Computed values

Y3Pd2Al4 (space group C2/m) was studied in r2SCAN, where its states at the Fermi level per eV per atom of its element (Y 4d) equals 0.51, its states at the Fermi level per eV per atom of its element (Pd 4d) equals 0.12 and its states at the Fermi level per eV per atom of its element (Al 3p) equals 0.30.
La2PdAu (space group P21/m) was studied in r2SCAN, where its states at the Fermi level per eV per atom of its element (La 5d) equals 1.21, its states at the Fermi level per eV per atom of its element (La 4f) equals 0.12, its states at the Fermi level per eV per atom of its element (Pd 4d) equals 0.11 and its states at the Fermi level per eV per atom of its element (Au 5d) equals 0.054.
Within r2SCAN, tetragonal Y5Mg5Fe4Al12Si6 (space group #123) is found to have a states at the Fermi level per eV per atom of its element (Y 4d) of 0.49, a states at the Fermi level per eV per atom of its element (Fe 3d) of 0.69, a states at the Fermi level per eV per atom of its element (Al 3p) of 0.25 and a states at the Fermi level per eV per atom of its element (Si 3p) of 0.19.
Within r2SCAN, tetragonal ScMgPd (space group #107) is found to have a states at the Fermi level per eV per atom of its element (Sc 3d) of 0.53 and a states at the Fermi level per eV per atom of its element (Pd 4d) of 0.10.
MgPt2Au8 (space group C2/m) was studied in r2SCAN, where its states at the Fermi level per eV per atom of its element (Pt 5d) equals 0.55 and its states at the Fermi level per eV per atom of its element (Au 5d) equals 0.097.
Within r2SCAN, orthorhombic Mg2Au5Ga (space group #55) is found to have a states at the Fermi level per eV per atom of its element (Au 5d) of 0.068, a states at the Fermi level per eV per atom of its element (Ga 4s) of 0.12 and a states at the Fermi level per eV per atom of its element (Ga 4p) of 0.34.
Within r2SCAN, VFe9Al2 (space group P4/mmm) is found to have a states at the Fermi level per eV per atom of its element (V 3d) of 0.67, a states at the Fermi level per eV per atom of its element (Fe 3d) of 0.38 and a states at the Fermi level per eV per atom of its element (Al 3p) of 0.21.
Within r2SCAN, tetragonal NiRh3In4 (space group #139) is found to have a states at the Fermi level per eV per atom of its element (Ni 3d) of 0.60, a states at the Fermi level per eV per atom of its element (Rh 4d) of 0.76, a states at the Fermi level per eV per atom of its element (In 5s) of 0.030 and a states at the Fermi level per eV per atom of its element (In 5p) of 0.25.
Within r2SCAN, monoclinic Cu3S2 (space group #8) is found to have a states at the Fermi level per eV per atom of its element (Cu 3d) of 0.40 and a states at the Fermi level per eV per atom of its element (S 3p) of 0.56.
monoclinic V6Cr2Al (space group #12) was studied in r2SCAN, where its states at the Fermi level per eV per atom of its element (V 3d) equals 0.81, its states at the Fermi level per eV per atom of its element (Cr 3d) equals 0.66 and its states at the Fermi level per eV per atom of its element (Al 3p) equals 0.37.
tetragonal YSnGe2 (space group #123) was studied in r2SCAN, where its states at the Fermi level per eV per atom of its element (Y 4d) equals 0.41, its states at the Fermi level per eV per atom of its element (Sn 5s) equals 0.087, its states at the Fermi level per eV per atom of its element (Sn 5p) equals 0.39, its states at the Fermi level per eV per atom of its element (Ge 4s) equals 0.083 and its states at the Fermi level per eV per atom of its element (Ge 4p) equals 0.39.
orthorhombic La5Fe2Bi (space group #69) was studied in r2SCAN, where its states at the Fermi level per eV per atom of its element (La 5d) equals 0.61, its states at the Fermi level per eV per atom of its element (La 4f) equals 0.056, its states at the Fermi level per eV per atom of its element (Fe 3d) equals 0.37, its states at the Fermi level per eV per atom of its element (Bi 6s) equals 0.010 and its states at the Fermi level per eV per atom of its element (Bi 6p) equals 0.082.
Within r2SCAN, tetragonal Ca2NiPt4Ge3 (space group #115) is found to have a states at the Fermi level per eV per atom of its element (Ca 3d) of 0.29, a states at the Fermi level per eV per atom of its element (Ni 3d) of 1.35, a states at the Fermi level per eV per atom of its element (Pt 5d) of 0.48, a states at the Fermi level per eV per atom of its element (Ge 4s) of 0.043 and a states at the Fermi level per eV per atom of its element (Ge 4p) of 0.53.
orthorhombic V6Cr5Ge (space group #71) was studied in r2SCAN, where its states at the Fermi level per eV per atom of its element (V 3d) equals 0.82, its states at the Fermi level per eV per atom of its element (Cr 3d) equals 0.46, its states at the Fermi level per eV per atom of its element (Ge 4s) equals 0.027 and its states at the Fermi level per eV per atom of its element (Ge 4p) equals 0.25.
Within r2SCAN, tetragonal BaIr2Sn2 (space group #129) is found to have a states at the Fermi level per eV per atom of its element (Ba 5d) of 0.45, a states at the Fermi level per eV per atom of its element (Ir 5d) of 0.50, a states at the Fermi level per eV per atom of its element (Sn 5s) of 0.057 and a states at the Fermi level per eV per atom of its element (Sn 5p) of 0.43.
orthorhombic AgGa (space group #62) was studied in r2SCAN, where its states at the Fermi level per eV per atom of its element (Ag 4d) equals 0.045, its states at the Fermi level per eV per atom of its element (Ga 4s) equals 0.077 and its states at the Fermi level per eV per atom of its element (Ga 4p) equals 0.28.